compound; symmetry; case; method; remark; result
rhombohedral Ge3Si3N8; R3; Al_{Ge}, site fraction 1/6; DFT-LDA; doubtful; net spin magnetization integrated over the cell 1 μ_B
rhombohedral YInAlGaO6; R3; Sn_{In}, site fraction 1/4; HSEsol; doubtful; net spin magnetization integrated over the cell 1 μ_B
tetragonal GeSi5N8; I-4; Al_{Si} (site 1 of 2), site fraction 1/10; GGA-PBEsol; -; "net spin magnetization integrated over the cell 0.999 μ_B; maximum spin magnetic moment on a single atom 0.080 μ_B"
monoclinic InGaAl2N4; Pm; Mg_{Ga}, site fraction 1/4; GGA-PBEsol; doubtful; "net spin magnetization integrated over the cell 0.309 μ_B; maximum spin magnetic moment on a single atom 0.044 μ_B"
tetragonal SnSiO4; P-421m; v_{Si}^{×}, cell size N_atoms = 24; GGA-PBE; -; "net spin magnetization integrated over the cell 4 μ_B; maximum spin magnetic moment on a single atom 0.586 μ_B"
tetragonal Pb2ZnO3; P4mm; Ag_{Zn} (site 1 of 2), site fraction 1/4; rev-vdW-DF2; doubtful; "net spin magnetization integrated over the cell 0.375 μ_B; maximum spin magnetic moment on a single atom 0.138 μ_B"
In4Te2SeS; P3m1; neutral Te-on-In antisite (site 1 of 4), 32-atom cell; DFT-LDA; doubtful: the moment doesn't fit the electron count, so bands are partly filled on this k-mesh; "net spin magnetization integrated over the cell 0.795 μ_B; maximum spin magnetic moment on a single atom 0.302 μ_B"
tetragonal Pb2MoWO8; I-4; H_{i}^{×}, cell size N_atoms = 24; GGA-PBEsol; -; net spin magnetization integrated over the cell 1 μ_B
nitratine (NaNO3); R-3c; Zn substituting for Na, 1 in 8; GGA-PBE; doubtful: the moment doesn't fit the electron count, so bands are partly filled on this k-mesh; "net spin magnetization integrated over the cell 0.781 μ_B; maximum spin magnetic moment on a single atom 0.054 μ_B"
NaNbO3; R3c; N substituting for O, 16.7% N; GGA-PBEsol; -; "net spin magnetization integrated over the cell 1 μ_B; maximum spin magnetic moment on a single atom 0.562 μ_B"
AgNO3; R3c; neutral Ag vacancy, 40-atom cell; GGA-PBE; doubtful; "net spin magnetization integrated over the cell 0.333 μ_B; maximum spin magnetic moment on a single atom 0.024 μ_B"
orthorhombic HfO2 (hafnium(IV) oxide); P21212; N_{O} (site 3 of 3), 12.5% N substitution; mBJ; -; "net spin magnetization integrated over the cell 1 μ_B; maximum spin magnetic moment on a single atom 0.597 μ_B"
cubic Ba2SnTiO6; Fm-3m; In_{Sn}, site fraction 1/4; DFT-LDA; doubtful; "net spin magnetization integrated over the cell 0.328 μ_B; maximum spin magnetic moment on a single atom 0.026 μ_B"
phenacite-type trigermanium tetranitride; -; C_{N} (site 2 of 2), site fraction 1/16; DFT-LDA; -; "net spin magnetization integrated over the cell 1 μ_B; maximum spin magnetic moment on a single atom 0.783 μ_B"
rhombohedral CoAl (cobalt monoaluminide); R-3m; Ru_{Co}, site fraction 1/16; GGA-PBEsol; doubtful; net spin magnetization integrated over the cell 7.863 μ_B
NaCl-type sodium hydride; -; Sn_{Na}, site fraction 1/16; SCAN; -; "net spin magnetization integrated over the cell 1 μ_B; maximum spin magnetic moment on a single atom 0.285 μ_B"
monoclinic Li3LaCSe; Cm; P_{Se}, site fraction 1/4; vdW-DF-cx; doubtful; "net spin magnetization integrated over the cell 0.374 μ_B; maximum spin magnetic moment on a single atom 0.158 μ_B"
B1 rubidium iodide; -; Cu_{i}^{×}, cell size N_atoms = 32; GGA-PBE; -; "net spin magnetization integrated over the cell 0.993 μ_B; maximum spin magnetic moment on a single atom 0.236 μ_B"
InGa3Se4; -; Zn_{In} in a sheet, site fraction 1/4; GGA-PBE; doubtful: the moment doesn't fit the electron count, so bands are partly filled on this k-mesh; "net spin magnetization integrated over the cell 0.500 μ_B; maximum spin magnetic moment on a single atom 0.043 μ_B"
InAl4Sb5; Cm; neutral Al vacancy (site 2 of 4), 30-atom cell; PBE+D3(BJ); doubtful; net spin magnetization integrated over the cell 0.993 μ_B
tetragonal ZrCoNiSi2; I-4m2; Ta_{Zr}, site fraction 1/5; GGA-PBEsol; doubtful; net spin magnetization integrated over the cell 2.429 μ_B
trigonal Cd3SeTe2; P3m1; v_{Cd}^{×} (next to 1 Se and 3 Te), cell size N_atoms = 24; GGA-PBE; doubtful; "net spin magnetization integrated over the cell 0.319 μ_B; maximum spin magnetic moment on a single atom 0.049 μ_B"
trigonal GaAl2PAs2; P3m1; v_{As}^{×} (next to 4 Al), cell size N_atoms = 24; PBE+D3(BJ); doubtful: the moment doesn't fit the electron count, so bands are partly filled on this k-mesh; "net spin magnetization integrated over the cell 0.771 μ_B; maximum spin magnetic moment on a single atom 0.192 μ_B"
SiC; P3m1; neutral Si interstitial, 40-atom cell; vdW-DF-cx; doubtful; net spin magnetization integrated over the cell 0.018 μ_B